DFT results

## monoclinic Zn4Cd2S3Te3 [No. 8]
DFT-PBE results
atomic volume: 27 Å3/atom